Cu2CaSiSe4 (I-42m)
functional: PBEsol
lowest optical-branch frequency at the BZ center (negative for an imaginary mode): 24.07 cm⁻¹